DFT results

| crystal | case | theory | remark | initial-state Ga 1s binding-energy shift (relative to its element's mean in the defect-free film) [eV] | initial-state Ga 1s binding-energy shift (relative to the same atom without the defect) [eV] |
|---|---|---|---|---|---|
| amorphous indium gallium oxide with an atomic In:Ga ratio of 1:2 | Ga atom (bonded to 5 O; 3.73 Å from the defect) at an O vacancy (charge +2; the missing O was bonded to 2 In and 1 Ga; nearest metals In at 1.6 Å, Ga at 2.6 Å, In at 2.6 Å, Ga at 3.1 Å and Ga at 3.6 Å) | r2SCAN meta-GGA | not checked against measurements; a learned potential made the glass; includes a lasting rearrangement of the glass; without the cell's charged background, about 0.2 eV higher per unit of positive charge; with the core hole its sign may differ | -0.67 | -0.07 |
| amorphous indium gallium oxide with an atomic In:Ga ratio of 1:5 | Ga atom (bonded to 4 O; 3.39 Å from the defect) at an O vacancy holding one H (charge -1; as H on metal; the missing O was bonded to 1 In and 2 Ga; nearest metals In at 1.8 Å, Ga at 2.0 Å, Ga at 2.2 Å, Ga at 3.3 Å and Ga at 3.5 Å) | r2SCAN meta-GGA | not checked against measurements; a learned potential made the glass; metals trap two of the electrons, and in HSE06 such forms are almost never as stable as charge +1; without the cell's charged background, about 0.2 eV higher per unit of positive charge; with the core hole its sign may differ | 0.06 | -0.11 |
| amorphous Ga-Zn oxide (Ga:Zn = 5:1) | Ga atom (neighbours O at 1.83, 1.87 and 1.89 Å; H at 1.56 Å; nearest metal Ga at 3.01 Å; 1.56 Å from the defect) at an O vacancy with one H 3.9 Å away (charge +1; as H on metal; the missing O was bonded to 3 Ga; the metals nearest to the vacant site are Ga at 1.8 Å, Ga at 2.1 Å, Ga at 2.4 Å, Ga at 2.9 Å and Ga at 3.2 Å) | r2SCAN meta-GGA | not checked against measurements; a learned potential made the glass; without the cell's charged background, about 0.2 eV higher per unit of positive charge; with the core hole its sign may differ | 0.19 | -0.01 |
| amorphous Ga2O3 | Ga atom (bonded to 5 O; 3.36 Å from the defect) at interstitial H (charge -1; as H on metal; nearest metals Ga at 1.5 Å, Ga at 2.5 Å, Ga at 2.8 Å, Ga at 3.2 Å and Ga at 3.4 Å) | r2SCAN meta-GGA | not checked against measurements; a learned potential made the glass; usually not the lowest form at this charge; without the cell's charged background, about 0.2 eV higher per unit of positive charge; with the core hole its sign may differ | 0.07 | -0.14 |